compound & case & method & remark & result \\
\hline
aniline adsorbed on GaAs(100)-(2×2), ending in As-S pairs & undissociated, 0.78 molecules/nm² & r2SCAN+rVV10 & - & sum of the net atomic Bader charges over the adsorbate 0.03 e; VL shift upon adsorption -0.40 eV \\
amorphous In-Zn-O with In:Zn = 1:1 & O atom (bonded to 4 In; 3.13 Å from the defect) at an O vacancy (charge 0; the missing O was bonded to 4 In; nearest metals In at 1.4 Å, In at 2.0 Å, In at 2.4 Å, In at 2.5 Å and Zn at 3.3 Å) & r²SCAN & such values missed their lab check; a learned potential made the glass & ¹⁷O C_Q -1.04 MHz; EFG asymmetry parameter η 0.69 \\
α-cristobalite SiO2(101) with 4.9 single silanols per nm² & band of the O-H stretch of weakly hydrogen-bonded OH bonded to Hf and Si (mixed with the O-H stretch of hydrogen-bonded OH bonded to Si; one mode per cell) at the reacting site after the step O-HfCl3* + HCOOH → O-HfCl2(O2CH)* + HCl (earlier: HfCl4 binds at O-H and loses Cl as HCl), 1.6 nm² cell & rev-vdW-DF2 & such values missed their lab check in r2SCAN+rVV10; the product may have lower forms & harmonic frequency 3468 cm⁻¹ \\
a Ge vacancy near the interface of SiO2 on Si0.75Ge0.25(110) strained to Si & 6.8 Å into the Si0.75Ge0.25 from interface 1, at a site bonded to 1 Ge + 3 Si & HISS & one site in one model; one charge is only metastable; the defect moves or rebonds away from this site; the same calculation in HSE06 missed its lab check & E$_t$ − E$_v$ (-2/-3), Si$_{0.75}$Ge$_{0.25}$ 1.59 eV \\
the aqueous cleavage of the Si-N bond of Si(NH2)3-NH2 (a cluster model of silicon nitride) by OH⁻ & 2 further explicit waters, etchant at 1 mol/L, associative path & ωB97M-V/SMD//B3LYP-D4 & this method missed its lab check & electronic complexation energy (reactant complex minus separated reactants) -33.0 kJ/mol; TS1 electronic energy relative to infinitely separated reactants (Si-O bond forming, H transferring) 8.7 kJ/mol; electronic energy of adduct IM1 with respect to the separated reactants -31.7 kJ/mol; second-step (H transfer) transition-state electronic energy relative to the reactants at infinite separation -24.7 kJ/mol; ΔE$_{elec}$ of INT2 (adduct) vs. separated reactants -47.0 kJ/mol; third-step (Si–N bond scission) transition-state electronic energy relative to the reactants at infinite separation -29.1 kJ/mol \\
H2 adsorbed on Al/Ni-terminated NiAl(110) precovered with 7.5 I per nm² & 0.94 nm² cell & RPBE//rev-vdW-DF2 & the same calculation in rev-vdW-DF2 missed its lab check on clean surfaces & E$_{ads}$ (negative if bound) 0.01 eV; adsorption energy penalty vs. the clean surface (positive = weaker binding) 0.00 eV \\
interstitially incorporated Re in amorphous Cu$_{50}$Zr$_{50}$ & relaxation started from the biggest holes in the network, averaged over sites & PBEsol on r2SCAN geometries & the same calculation in r2SCAN missed its lab check; a learned potential made the glass; single hops understate the barrier to diffusion & minimum single-hop barrier 0.82 eV \\
extra strontium atom in porous organosilicate glass (SiCOH) with a 2:3 methyl-to-Si ratio & charge +1 e, most stable site in each amorphous cell, cell-averaged & r²SCAN & the glass is a bond-switching model & Bader charge of Sr 1.09 e; N↑ − N↓ 1 μB \\